We ran r²SCAN+rVV10 on C2H2/m-ZrO2(-111) (clean surface) (coverage 0.75 per nm², intact) and found that its change in vacuum level on adsorption is -0.03 eV.